| crystal | case | method | remark | result |
|---|---|---|---|---|
| amorphous indium gallium zinc oxide with an atomic ratio of In:Ga:Zn = 1:4:1 | Ga atom (bonded to 4 O at 1.82 to 1.85 Å), melt-quench model no. 8, without defects | LAK on r2SCAN geometries | such values missed their lab check; a learned potential made the glass | quadrupole coupling C_Q of ⁷¹Ga 11.3 MHz |
| amorphous ternary oxide containing indium and gallium in a mole ratio of 1 to 5 | Ga atom (bonded to 4 O at 1.83 to 1.91 Å) (the higher in coupling of 2 such), melt-quench model no. 5, without defects | r2SCAN with semicore states | such values missed their lab check; a learned potential made the glass | quadrupole coupling C_Q of ⁷¹Ga 18.0 MHz |
| amorphous indium gallium zinc oxide with an atomic ratio of In:Ga:Zn = 2:3:1 | Ga atom (bonded to 4 O; 3.46 Å from the defect) at an O vacancy (charge +2; the missing O was bonded to 2 In, 1 Ga and 1 Zn; nearest metals In at 2.3 Å, In at 2.6 Å, Zn at 2.7 Å, Ga at 2.7 Å and In at 3.4 Å) | LAK on r2SCAN geometries | such values missed their lab check; a learned potential made the glass | quadrupole coupling C_Q of ⁷¹Ga 12.6 MHz |
| Ga₂O₃ with an amorphous structure | Ga atom (bonded to 4 O; 2.92 Å from the defect) at interstitial H (charge -1; as H on metal; nearest metals Ga at 1.5 Å, Ga at 2.2 Å, Ga at 2.7 Å, Ga at 2.8 Å and Ga at 2.9 Å) | LAK on r2SCAN geometries | such values missed their lab check; a learned potential made the glass; usually not the lowest form at this charge | quadrupole coupling C_Q of ⁷¹Ga 38.7 MHz |
| amorphous ternary oxide containing gallium and zinc in a mole ratio of 5 to 1 | Ga atom (bonded to 4 O; 3.51 Å from the defect) at an O vacancy (charge 0; the missing O was bonded to 3 Ga; nearest metals Ga at 1.5 Å, Ga at 1.8 Å, Ga at 2.4 Å, Zn at 3.2 Å and Ga at 3.5 Å) | LAK on r2SCAN geometries | such values missed their lab check; a learned potential made the glass; the sign means little, as η is near 1 | quadrupole coupling C_Q of ⁷¹Ga -21.1 MHz |
| amorphous ternary oxide containing indium and gallium in a mole ratio of 2 to 1 | Ga atom (bonded to 5 O; 2.72 Å from the defect) at interstitial H (charge +1; as a hydroxyl; nearest metals In at 2.4 Å, In at 2.4 Å, In at 2.7 Å, Ga at 2.7 Å and Ga at 2.9 Å) | DFT-r2SCAN | such values missed their lab check; a learned potential made the glass | quadrupole coupling C_Q of ⁷¹Ga 8.3 MHz; field-gradient asymmetry η 0.77 |
| low-density amorphous InGaZnO₄ (5.53 g/cm³) | Ga atom (bonded to 4 O; 3.70 Å from the defect) at an O vacancy with one H 2.7 Å away (charge -1; as H on metal; the missing O was bonded to 2 In and 1 Zn; the metals nearest to the vacant site are Zn at 1.7 Å, In at 1.7 Å, In at 2.3 Å, Zn at 3.2 Å and In at 3.3 Å) | LAK on r2SCAN geometries | such values missed their lab check; a learned potential made the glass; metals trap two of the electrons, and in HSE06 such forms are almost never as stable as charge +1 | quadrupole coupling C_Q of ⁷¹Ga -17.6 MHz |